DFT results

[r2SCAN+rVV10] CdCr2VO6 (R3), R3 order with 12% unlike pairs: maximum local spin moment = 2.584 μ_B
[HSE06+D3(BJ)] monoclinic IrSeSO8 (Cm, No. 8): maximum local spin moment = 0.734 μ_B
[DFT-LDA] tetragonal oxygen (O) (P42/mnm, No. 136), at 4.5 GPa: maximum local spin moment = 0.622 μ_B
[HSE06 hybrid DFT] NiVO4 (P2/c), at 6 GPa: maximum local spin moment = 0.905 μ_B